According to DFT (r2SCAN), wurtzite ZnSe (P63mc) has an enthalpy of formation of -0.84 eV per atom. When ZnSe (F-43m) is measured, the formation enthalpy is -39.9 kcal/mol. At the DFT-LDA level, Na4IF3 (Pm-3m) shows an enthalpy of formation of -2.15 eV per atom. According to DFT (PBE), AgMo3 (P4/mmm) has an enthalpy of formation of 0.43 eV per atom. According to DFT-LDA, antiperovskite MgCNi3 has an enthalpy of formation of -0.18 eV per atom.